Simulation summary

r²SCAN, with independent particles run on bilayer Ruddlesden-Popper Sr3Mo2O7 finished: film extinction coefficient at 193 nm = 0.76, film refractive index at 193 nm = 2.18, thickness for OD 3 at 193 nm = 137 nm